Simulation summary

crystal & space group & method & remark & result \\
\hline
HfTiSi4 & No. 22 & PET-OMat-S (machine-learned potential) & - & atomic volume 15.3 Å³/atom \\
Zr2SnMoTe8 & No. 10 & rVV10 & not the ground state & formation enthalpy -0.42 eV per atom \\